Calculated properties

- AcHfIrO6 (actinium hafnium iridium oxide) [#149]: r2SCAN shifted to the HSE06 gap refractive index at 589 nm (E ⊥ c) 1.92, n (E ∥ c, λ = 589 nm) 2.69